Relaxed structures from a DFT study of the aqueous cleavage of the Si-N bond of Si(OH)3-NHSiH3 (a cluster model of silicon nitride) by HF; 1 further explicit water

They can include metastable forms and fragments. Learned potentials proposed many of the starting structures.

The reactants' complex (1 F, 10 H, 1 N, 4 O and 2 Si atoms, singlet), relaxed in B3LYP-D4 in a continuum of water:
18
pbc="F F F"
O 0.185 1.441 0.075
Si 0.707 -0.069 0.517
O 1.525 0.188 1.919
O -0.641 -0.976 0.653
N 1.702 -0.856 -0.617
Si 1.257 -1.849 -1.97
F -2.965 0.169 1.576
O -2.311 2.319 0.693
H 0.845 2.142 -0.046
H 2.01 -0.553 2.314
H -2.75 1.098 1.204
H 2.706 -0.717 -0.493
H -0.011 -1.35 -2.555
H 1.059 -3.275 -1.599
H 2.342 -1.779 -2.98
H -1.469 -0.606 1.024
H -1.387 2.118 0.395
H -2.804 2.555 -0.109

The products' complex (1 F, 10 H, 1 N, 4 O and 2 Si atoms, singlet), relaxed in B3LYP-D4 in a continuum of water:
18
pbc="F F F"
O 0.623 2.775 1.809
Si 1.16 1.773 0.638
O 0.243 1.757 -0.69
O 1.437 0.303 1.258
N -1.004 -0.559 -1.248
Si -2.297 -0.819 -0.1
F 2.561 2.467 0.238
O 1.628 -1.846 -0.353
H -0.252 2.617 2.194
H -0.253 0.902 -0.941
H 1.536 -0.488 0.665
H -1.285 -0.569 -2.231
H -3.361 0.171 -0.391
H -1.74 -0.59 1.254
H -2.887 -2.183 -0.147
H -0.196 -1.184 -1.138
H 1.685 -2.691 0.122
H 2.402 -1.836 -0.938

An intermediate (1 F, 10 H, 1 N, 4 O and 2 Si atoms, singlet), relaxed in B3LYP-D4 in a continuum of water:
18
pbc="F F F"
O 0.994 0.873 0.777
Si 0.945 -0.785 0.549
O 1.859 -1.462 -0.669
O -0.226 -1.687 1.317
N -0.429 -0.438 -0.833
Si -2.098 -0.015 -0.276
F 2.118 -1.079 1.749
O -0.102 2.926 -0.727
H 1.618 1.171 1.455
H 2.725 -1.786 -0.383
H 0.046 -2.072 2.164
H -0.477 -1.282 -1.417
H -2.733 0.772 -1.356
H -2.822 -1.284 -0.075
H -2.008 0.777 0.962
H -0.068 0.288 -1.463
H 0.338 2.239 -0.178
H 0.318 2.845 -1.596
